Computed values

According to r2SCAN+rVV10, the (110) surface of TaRu in Cmmm (9.0 Å film) (remark: doubtful: it includes the strain energy of another functional's geometry) has a surface energy per unit area of 2.50 J/m^2.